[r2SCAN] LaTeF in R-3m (remark: without LO-TO splitting): highest zone-center phonon frequency = 352 cm-1